First-principles data

| compound | symmetry | case | functional | remark | result |
|---|---|---|---|---|---|
| W2Rh5Pt5 | C2/m | - | r2SCAN | - | asymmetry parameter of the electric field gradient at W 0.12 |
| Ce2VCdAs2O2 | P-4m2 | - | r2SCAN | - | hull distance 65 meV per atom; total DOS at the Fermi energy 0.47 per eV per atom; band value of the electronic specific heat coefficient 8.88 mJ/(mol K²) |
| Sc4Co2NiGa | R-3m | - | r2SCAN + SOC | - | orbital moment per Ga atom (M ∥ c) -0.002 μ_B; orbital moment of Ga for a-axis magnetisation -0.001 μ_B |
| Mg2IrCu3 | R-3m | - | r2SCAN | - | Ir-site Vzz -34.2 ×10²¹ V/m²; asymmetry parameter of the electric field gradient at Ir 0.00 |
| ZrSi2(010) [Cmcm] on NaCl(100) [Fm-3m] | - | - | r2SCAN+rVV10 | this method failed a lab check: work of separation | work of interfacial separation 0.41 J/m² |
| Sr2Ag2BiSb | P-6m2 | - | r2SCAN+rVV10 | - | density of states at the Fermi energy including spin-orbit interaction 0.012 per eV per atom |
| columbite-type magnesium metaniobate | - | W atom occupying a Nb lattice site, in the growth that favours it most | r2SCAN with HSE06 band edges | further charges may be stable | E_form at the VBM (q = +1) -3.55 eV; E_form at the VBM (q = 0) 0.59 eV; E_form at the VBM (q = -1) 5.38 eV; E_form at the VBM (q = -3) 14.99 eV |
| CrIr2Pd | R-3m | - | r2SCAN | - | absolute value of the nuclear quadrupole coupling constant of iridium 91.2 MHz; highest nuclear quadrupole resonance frequency of iridium 47.8 MHz |
| junction between In0.625Al0.375P and GaP0.6875Sb0.3125, pseudomorphic on GaAs(001) | - | - | HSE06 + SOC | the electron barrier from the first layer into the second and hole barrier from the first layer into the second missed their lab checks | barrier height for electrons going from In0.625Al0.375P to GaP0.6875Sb0.3125 0.110 eV |
| Fd-3m HfW2(111) on Pnnm FeSe2(010) | - | - | r2SCAN+rVV10 with HSE06 band edges | this method failed a lab check: a barrier's change between two metals on one substrate | electron barrier height 0.88 eV; hole barrier height 0.68 eV |
| ekanite (Ca2ThSi8O20) | - | Nb atom occupying a Th lattice site, in the growth that favours it most | r2SCAN with HSE06 band edges | - | E_form at the VBM (q = +1) -0.86 eV; E_form at the VBM (q = 0) 2.27 eV; E_form at the VBM (q = -1) 7.84 eV |
| a-Ba2Sc2O5/SiGe3 | - | - | r2SCAN with hybrid band edges | a learned potential made the glass; this method failed its lab check | barrier height for electrons going from SiGe3 to Ba2Sc2O5 2.326 eV |
| CoIr5 | C2/m | - | r2SCAN | - | asymmetry parameter of the electric field gradient at Co 0.13 |
| CdSnAs1.5P0.5 | I-42d | random-alloy phase | HSE06 | - | computed VBM–CBM gap 0.5 eV |
| Ti2Mn2RuIrSi2 | P-4m2 | - | r2SCAN | - | Ir-site Vzz -0.28 ×10²¹ V/m² |
| Fe3IrSi4 | R3 | 193Ir Mössbauer effect | r2SCAN | - | ΔEQ(Ir) 1.25 mm/s; Ir-site Vzz 8.07 ×10²¹ V/m²; asymmetry parameter of the electric field gradient at Ir 0.11 |